First-principles data

Compound; Space group; Case; Method; Remark; Result
ZnInGaO4; R3m, no. 160; vanadium-for-Ga substitution, ordered host, defect in charge state +2; PBEsol; its small supercell probably lowers the symmetry; "interatomic separation r(V-O) for the 3 O atoms closest to V 1.78 Å; V–O stretching force constant for the 3 nearest O neighbors 16.1 eV/Å²; distance between V and its 4th closest O neighbour 1.88 Å; bond-stretching force constant k between V and its 4th closest O atom 5.2 eV/Å²; distance between V and its 5th closest O neighbour 1.94 Å; bond-stretching force constant k between V and its 5th closest O atom 3.0 eV/Å²"
corundum (Al2O3); -; vanadium-for-Al substitution, net charge: -1, number of unpaired electrons: 3; r2SCAN; -; "interatomic separation r(V-O) for the 3 O atoms closest to V 2.03 Å; V–O stretching force constant for the 3 nearest O neighbors 9.6 eV/Å²; distance from V to each of its 4th through 6th closest O neighbors 2.09 Å; V–O stretching force constant for the 4th to 6th nearest O atoms 6.4 eV/Å²"
ZnO; -; vanadium-for-Zn substitution, net charge +3 e; PBEsol; -; "dNN(V–O) 1.74 Å; bond-stretching force constant k between V and its nearest O neighbor 22.5 eV/Å²; interatomic distance r between V and its 2nd–4th closest O atoms 1.75 Å; radial force constant kr between V and each of the 2nd to 4th closest neighbouring O atoms 21.2 eV/Å²"